MgCoFe2B (space group P4/mmm)
functional: PET-OMat-S (machine-learned potential)
remark: doubtful: the cell is unstable against strain in DFT
elastic constant C44: 56.47 GPa
Poisson's ratio (Hill average): 0.271
longitudinal speed of sound in a polycrystal: 6.282 km/s
transverse speed of sound in a polycrystal: 3.522 km/s
elastic Debye temperature: 514.0 K